Calculated properties

## amorphous SiOCN with 11% H (modelled as Si40O40N18C10H14), reaction Si-N + H2 → Si-H + H-N of one molecule with one Si-N bond, at one 1.71 Å bond picked as typical, with the attacked Si bonded to 1 O and 3 N, and the leaving N to 3 Si at angles of 117° and 135° to the bond
PBE0-D3(BJ) on r²SCAN+rVV10 geometries results
remark: the glass is a bond-switching model; the attacked bond doesn't fully break; a higher saddle may lie on the way
theoretical Γ-point band gap of the cell at the transition state: 6.04 eV

## adsorbed layer of OH on Si-terminated NbSi$_{2}$(10$\bar{1}$2), 1.53 nm² cell
r²SCAN+rVV10//rev-vdW-DF2 results
remark: not checked against measurements; the surface itself rearranges; at best metastable in rev-vdW-DF2; lies above a mixture of thinner and denser layers in rev-vdW-DF2; may be far too high, as forms that rebuild the surface were set aside
average formation energy per adsorbate at a coverage of 15.6 nm⁻², relative to gas-phase H$_{2}$O and H$_{2}$: -1.03 eV